Computed values

Q: What does r2SCAN+rVV10 with HSE06 band edges give for P-3m1 La2O2Se(0001) on I4/mmm BaO2(110)?
A: The valence offset (film less substrate) is 0.948 eV and the conduction offset (film less substrate) is 0.352 eV.

Q: What does r2SCAN+rVV10 with HSE06 band edges give for trigonal BaMg2P2 (10-11) grown on trigonal MgAl2C2 (10-11)?
A: The valence offset (film less substrate) is -0.307 eV and the conduction offset (film less substrate) is -1.08 eV.